hybrid DFT (HSE06) run on (100) Cs2PbCl2Br2 surface (space group No. 139), 14.0 Å thick finished: theoretical smallest direct gap = 3.583 eV
DFT (PBEsol) run on ferropseudobrookite (iron dititanate), (001) surface, 10.0 Å thick finished: ionization potential = 3.9 eV
r2SCAN+SOC run on Cd2Hg2ZnS5 (space group Cm), (010) surface, 8.1 Å film (remark: doubtful: it includes the strain energy of another functional's geometry) finished: surface energy = 0.4 J/m²
DFT (r2SCAN) run on In7As5Sb2 (space group No. 119), In-site Pb (site 4 of 4), on 1 of 14 sublattice sites finished: theoretical gap between filled and empty levels = 0.000 eV
hybrid DFT (HSE06) run on Ir3Ni (space group Pmmm), (110) surface, 6.5 Å film finished: work function = 5.3 eV
hybrid DFT (HSE06) run on Cu3Au-type TiPt3, Ti-site Ba, on 1 of 8 sublattice sites (remark: doubtful) finished: density of states within about 0.4 eV of the Fermi level = 0.268 states/eV per atom
HSEsol run on (001) Ta5W6Mo surface (space group No. 71), 13.5 Å thick (remark: doubtful: it includes the strain energy of another functional's geometry) finished: surface energy = 3.5 J/m²
DFT (r2SCAN) run on Sc4Al3N7 (space group No. 160) finished: formation energy = -1.8 eV per atom